1. magnesium chromate(VI) (MgCrO4) in No. 63: HSE06 with independent particles, at long wavelengths static birefringence Δn (HSE06, IPA) 0.028, static refractive index (HSE06, independent-particle approximation) 2.05
2. ordered Mg0.25Cd0.75Te in No. 38: HSE06 with independent particles, at long wavelengths static birefringence Δn (HSE06, IPA) 0.003, static refractive index (HSE06, independent-particle approximation) 2.49